Simulation summary

Sn at the Σ3(110) twist GB in bcc Mo (substituting for Mo, 1.19 solute atoms per nm²) was studied in PBEsol + Landauer transport (remark: the same calculation in r2SCAN missed its lab check on pure metals' clean boundaries; may not be converged), where its RA_doped − RA_clean equals 0.146 fΩ m², its specific resistance equals 0.887 fΩ m², its R̄ equals 51.5 % and its areal Landauer conductance equals 0.5805 ×10¹⁵ S/m².

Within PBEsol + Landauer transport, interstitial O at the (8 -9 1 12)/(3 2 -5 -18) asymmetric grain boundary (64°) of hcp Ru (site ranked 82 of 159 from the most stable by a learned potential, 0.8 solute atoms per nm²) (remark: the same calculation in r2SCAN missed its lab check on pure metals' clean boundaries) is found to have a RA_doped − RA_clean of 0.024 fΩ m², a specific resistance of 0.716 fΩ m², an average electron reflection coefficient, incident from the (8 -9 1 12) grain of 54.2 %, an average electron reflection coefficient, incident from the (3 2 -5 -18) grain of 56.0 % and an areal Landauer conductance of 0.7704 ×10¹⁵ S/m².

Within LAK + Landauer transport, the N-doped Σ9 (221)[1-10] symmetric tilt grain boundary in fcc Cu (interstitial, 1.3 solute atoms per nm²) (remark: the same calculation in r2SCAN missed its lab check on pure metals' clean boundaries; may not be converged) is found to have a RA_doped − RA_clean of 0.157 fΩ m², a specific resistance of 0.411 fΩ m², a R̄ of 31.8 % and an areal Landauer conductance of 0.7747 ×10¹⁵ S/m².